Calculated properties

crystal, symmetry, system, functional, remark, result
CaAl2Si2, P-3m1, "Ga substituting for Si, 25% Ga", DFT-PBEsol, doubtful, average of the 4 shortest interatomic distances from the doping site 2.607 angstrom
SnSi3, Fmm2, "Ga substituting for Sn, 12.5% Ga", DFT-PBEsol, doubtful, average of the 4 shortest interatomic distances from the doping site 2.426 angstrom
trigonal Cd6S3SeTe2, P3m1, "Au_Cd (site 3 of 6), on 1 of 18 sublattice sites", DFT-PBEsol, doubtful, average of the 4 shortest interatomic distances from the doping site 2.557 angstrom
Mg2CdZn2O5, R3m, "Fe substituting for Zn (site 2 of 2), 25% Fe", DFT-r2SCAN, "doubtful: the k-mesh, or the interpolation on it, may be too coarse", average of the 4 shortest interatomic distances from the doping site 1.986 angstrom
tetragonal GeSi4C5, I-4, "Sb_Ge, on 1 of 4 sublattice sites", DFT-PBEsol, doubtful, average of the 4 shortest interatomic distances from the doping site 2.084 angstrom
hexagonal HfSiO4 (hafnium silicate), P6_3mc, "In_Hf, 25% In substitution", DFT-PBE, -, average of the 4 shortest interatomic distances from the doping site 2.051 angstrom; per-atom volume change ΔV/V_0 -2.520 %
tetragonal GeSi3, P-4m2, "Ga_Ge, on 1 of 8 sublattice sites", DFT-PBEsol, doubtful, average of the 4 shortest interatomic distances from the doping site 2.399 angstrom
Al2NP, R3m, "O substituting for N, 1 in 7", DFT-r2SCAN, doubtful: the result may have an error that comes from the set-up or the analysis, average of the 4 shortest interatomic distances from the doping site 2.185 angstrom
wurtzite cadmium sulfide, P6_3mc, "Sb_Cd, 25% Sb substitution", DFT-PBEsol, -, average of the 4 shortest interatomic distances from the doping site 2.798 angstrom; per-atom volume change ΔV/V_0 0.390 %
monoclinic CdHgZn2Se2Te2, Pm, "Sb_Zn (site 1 of 2), 25% Sb substitution", DFT-PBEsol, -, average of the 4 shortest interatomic distances from the doping site 2.945 angstrom; per-atom volume change ΔV/V_0 1.415 %
monoclinic HfSiC2, Cm, "Ga_Si (site 1 of 4), on 1 of 12 sublattice sites", DFT-PBEsol, doubtful, average of the 4 shortest interatomic distances from the doping site 2.113 angstrom
monoclinic lanthanum yttrium oxide La5YO9, Cm, "P_O (site 1 of 9), on 1 of 18 sublattice sites", DFT-PBEsol, -, average of the 4 shortest interatomic distances from the doping site 2.831 angstrom; per-atom volume change ΔV/V_0 7.185 %
zinc-blende GaP, F-43m, "Fe substituting for Ga, 1 in 16", DFT-PBE, doubtful, average of the 4 shortest interatomic distances from the doping site 2.312 angstrom
rhombohedral PbSi5N8, R-3m, "O_N (next to 1 Pb and 3 Si), on 1 of 16 sublattice sites", DFT-PBEsol, -, average of the 4 shortest interatomic distances from the doping site 2.153 angstrom; per-atom volume change ΔV/V_0 13.69 %
tetragonal SnSiC2, I-42d, "Ga_Sn, on 1 of 8 sublattice sites", DFT-PBE, doubtful, average of the 4 shortest interatomic distances from the doping site 2.118 angstrom